DFT results

B8 AlP, Sn(P) center, 1 in 18 by PET-MAD-S 1.6 (machine-learned potential) → substitution energy 2.05 eV
SrLaRh2N2 (strontium lanthanum rhodium nitride) [P-4m2, #115], P(N) center, 1 in 8 by MACE-MPA-0 (machine-learned potential) → substitution energy -0.02 eV
ZrMn6Sn6 [P6/mmm], Cd substituting for Sn (site 2 of 3), 1 in 18 by MACE-MPA-0 (machine-learned potential) → substitution energy 0.74 eV
In3Ga2AlAs6 (indium gallium aluminum arsenide) [P2, #3], Cd(In) center (site 2 of 2), 1 in 6 by HSE06 → substitution energy 1.16 eV
6R-TaSe2, Au(Ta) center (site 1 of 2), 1 in 8 by PET-MAD-S 1.6 (machine-learned potential) (remark: doubtful: it includes the strain energy of another functional's geometry) → substitution energy 3.05 eV
B2 RuAl, Co(Ru) center, 1 in 16 by PBEsol → substitution energy 0.09 eV
ZnTiSiO5 [Cc, #9], Bi(Si) center, 1 in 4 by vdW-DF-cx (remark: doubtful: it includes the strain energy of another functional's geometry) → substitution energy 7.13 eV
V3Te2 [I4/mmm], Se substituting for Te, 1 in 10 by HSE06+D3(BJ) (remark: doubtful: it includes the strain energy of another functional's geometry) → substitution energy -0.67 eV